Calculated properties

Calculations on V4SSe6Te (Cm) with PBEsol+DMFT yield a calculated E_gap of 0.00 eV.
With BEEF-vdW, we obtain for CsCuSe (P6_3/mmc) a Hill-averaged shear modulus G_H of 18.52 GPa, a polycrystalline Young's modulus (Hill) of 45.73 GPa, an elastic tensor component C11 of 66.75 GPa, an elastic tensor component C12 of 21.31 GPa and an elastic tensor component C13 of 10.22 GPa.
Calculations on double perovskite Ba2GdO6Sb with PBEsol+SOC (remark: doubtful) yield a hole conductivity effective mass (directional harmonic mean) of 1.242 m₀.
With DFT-r2SCAN, we obtain for TaNbV2C3 (R3m) a unit-cell edge length a of 3.035 Å, a unit-cell parameter c of 29.18 Å, a density of 8.813 g/cm3 and an average distance from each atom to its closest neighbor of 2.108 Å.
In experiments on unstrained ScSi (Cmcm), the band gap is 0 eV (metallic, no gap). Calculations on CrB-type ScSi ((100) biaxial strain, ε_∥ = +3%, ε_⊥ = 0) with HSE12s yield a calculated E_gap of 0.00 eV.
Calculations on CrO6Pb2W (Fm-3m) (uniaxial [110] strain of -0.8%) with DFT-PBEsol yield an average volume per atom of 12.0 Å3/atom.
Calculations on Ge2HfO8Si (Pmmn) with DFT-PBEsol yield a 50th-percentile optical transition energy of 9.669 eV.
With PET-OMAD-S (machine-learned potential), we obtain for CuHg2Mg2S8Zn3 (Pm) (remark: without LO-TO splitting) an ω_max(Γ) of 371 1/cm.
Calculations on LaMnRuSi2 (C2) with DFT-HSE06 yield a calculated E_gap of 0.00 eV.
As measured, OPb (β (yellow)) has a formation enthalpy of -51.94 kcal/mol (298 K). With optB88-vdW, we obtain for OPb (P6_3mc) a formation energy of -1.14 eV/atom.
Calculations on Cd8Mg (I4/mmm) with PET-OMAD-S (machine-learned potential) yield a softest optical mode frequency at q = 0 (negative if unstable) of 50.60 1/cm.
With SOGGA, we obtain for PbS2Zn (P4/mmm) an average volume per atom of 20.8 Å3/atom.
Calculations on Au3Pt4Sn (I4/mmm) (in the Pt4Cu3Sn lattice) with DFT-r2SCAN yield an average distance from each atom to its closest neighbor of 2.676 Å and an avg. NN distance at the Au site (12 neighbors) of 2.743 Å.
Calculations on Zr2HfPdSi4 (Pm) (+1.2% uniaxial strain along [100]) with DFT-r2SCAN yield a unit-cell edge length a of 5.218 Å, a b-axis length of 3.721 Å, a unit-cell parameter c of 7.091 Å, a density of 6.995 g/cm3, an average distance from each atom to its closest neighbor of 2.543 Å and a shortest Zr–X distance (X in the first shell) of 2.695 Å.
With r²SCANh, we obtain for Ge3Se2Sn2Te3 (Imm2) (+3% uniaxial deformation along [001], cell otherwise fixed) a calculated direct gap E_g,dir of 0.492 eV.
With rVV10, we obtain for AlIn5P4Sb2 (P3m1) a calculated E_gap of 0.00 eV.
Calculations on CHf2Sn MAX phase with DFT-r2SCAN yield an electronic density of states near the Fermi level (within about 0.2 eV) of 0.353 states/eV per atom.
Calculations on OsS2Br12 (C2/m) (at 1 GPa) with DFT-HSE06 yield a total magnetic moment per atom of 0.13 μB per atom.
Calculations on AsAuSr (P-6m2) with HSE03+SOC yield a calculated E_gap of 0.00 eV.
With rev-vdW-DF2, we obtain for C3HfNTa4 (Cm) an electronic density of states near the Fermi level (within about 0.2 eV) of 0.435 states/eV per atom.
Calculations on Cs2PbHgCl6 (Fm-3m) (-3.6% uniaxial strain along [111]) with TASK yield a calculated E_gap of 2.14 eV.
Calculations on B3Nb2Zr2 (C2/m) (in the Zr2Nb2C3 lattice) with SG4 yield an electronic density of states near the Fermi level (within about 0.2 eV) of 0.568 states/eV per atom.
With DFT (LDA), we obtain for AuCl3 (P21/c) (remark: doubtful) a hole conductivity effective mass (directional harmonic mean) of 2.259 m₀.
Calculations on HgTe3Zn2 (P1) with DFT-PBEsol yield a calculated direct gap E_g,dir of 0.315 eV.
With DFT-r2SCAN, we obtain for AlH5Na2 (P4/mmm) an average electron effective mass of 0.45 m₀.
With BLYP, we obtain for Ag3In (I4/mmm) (uniaxial [001] strain of +0.8%) a calculated E_gap of 0.00 eV.
Calculations on Ga5AlAs4Sb2 (P3m1) with DFT-r2SCAN (remark: doubtful: the gap is so narrow that the bands may be crossed or inverted) yield a calculated direct gap E_g,dir of 0.073 eV.
With r²SCAN+D3(BJ), we obtain for F5O2Pd (P1) (under 0.5 GPa) an electronic density of states near the Fermi level (within about 0.2 eV) of 0.677 states/eV per atom.
With B3LYP, we obtain for Cd2O4Si (I4/mmm) (in the Ca2SiO4 lattice) a calculated E_gap of 2.73 eV.
Calculations on Ta2V3W (R-3m) with DFT-HSE06 yield a bulk modulus B_0 of 243 GPa.
Calculations on AuPd4Y (F-43m) with DFT-PBEsol yield an average volume per atom of 16.9 Å3/atom.
With PET-OMat-S (machine-learned potential), we obtain for AlAsIn2N2 (P3m1) an average volume per atom of 17.8 Å3/atom.